First-principles data

Q: What does HISS give for Mg on Si's site next to a vacancy of N in beta-Si3N4 (P63/m) (on the N site with 3 Si neighbours at a mean 1.73 Å, net spin 1 μB at charge 0 and 0 μB at charge -1) (remark: one charge is never the lowest (negative U); from an extrapolated curve; such barriers missed their lab check, and real ones can be far lower)?
A: The classical capture barrier from the configuration-coordinate curves (electron capture at charge 0) is 2.12 eV, the Marcus capture barrier (electron capture at charge 0) is 1.49 eV, the classical capture barrier from the configuration-coordinate curves (hole capture at charge -1) is 0.00 eV and the Marcus capture barrier (hole capture at charge -1) is 0.01 eV.

Task: estimate the DD-r²SCAN result for the (H(i) + H(i)) complex in alpha-quartz SiO2 (overall spin moment 1 μB when the defect charge is -1, 0 μB when it is -2) (remark: one charge is never the lowest (negative U); the pair isn't bound at some charges; one vibration describes it poorly; such barriers missed their lab check, and real ones can be far lower).
Answer: classical capture barrier from the configuration-coordinate curves (electron capture at charge -1) 0.01 eV, Marcus capture barrier (electron capture at charge -1) 0.00 eV and Marcus capture barrier (hole capture at charge -2) 2.24 eV

Q: What does HISS give for v(In) in monoclinic InGaZnO4 (#10) (cations ordered, In site, first shell of 6 O with mean distance 2.19 Å, m_tot = 1 μB at q = -2 and 0 μB at q = -3) (remark: from an extrapolated curve; such barriers missed their lab check, and real ones can be far lower)?
A: The classical capture barrier from the configuration-coordinate curves (hole capture at charge -3) is 0.15 eV.

Q: What does r2SCAN meta-GGA give for Re(i) in Si-I (overall spin moment 1 μB when the defect charge is 0, 2 μB when it is -1) (remark: the spin is unsure; such barriers missed their lab check, and real ones can be far lower)?
A: The classical capture barrier from the configuration-coordinate curves (electron capture at charge 0) is 0.00 eV and the Marcus capture barrier (electron capture at charge 0) is 0.00 eV.

Task: estimate the r2SCAN meta-GGA result for N(O) in m-HfO2 (at the O site with 3 Hf neighbors (average distance 2.08 Å), spin moment 0 μB in the +5 charge state and 1 μB in the +4 charge state) (remark: it has rearranged away from the named sites; a lower electronic state was found; an unsure charge correction; one charge would lose its carrier to a band; the host also self-traps holes; such barriers missed their lab check, and real ones can be far lower).
Answer: classical capture barrier from the configuration-coordinate curves (hole capture at charge +4) 0.40 eV and Marcus capture barrier (hole capture at charge +4) 0.38 eV

Q: What does HSE06 hybrid DFT give for Re on Zr's site in monoclinic ZrO2 (P21/c) (net spin 1 μB at charge +2 and 2 μB at charge +1) (remark: such barriers missed their lab check, and real ones can be far lower)?
A: The classical capture barrier from the configuration-coordinate curves (electron capture at charge +2) is 1.25 eV and the Marcus capture barrier (electron capture at charge +2) is 1.32 eV.

Q: What does HSE06 hybrid DFT give for v(N) in wurtzite GaN (overall spin moment 1 μB when the defect charge is +2, 0 μB when it is +1) (remark: one charge is never the lowest (negative U); from an extrapolated curve; such barriers missed their lab check, and real ones can be far lower)?
A: The classical capture barrier from the configuration-coordinate curves (electron capture at charge +2) is 1.00 eV.

Q: What does DD-r²SCAN give for Pt(i) in 4H-SiC (#186) (overall spin moment 1 μB when the defect charge is -1, 0 μB when it is -2) (remark: such barriers missed their lab check, and real ones can be far lower)?
A: The classical capture barrier from the configuration-coordinate curves (electron capture at charge -1) is 0.02 eV and the Marcus capture barrier (electron capture at charge -1) is 0.02 eV.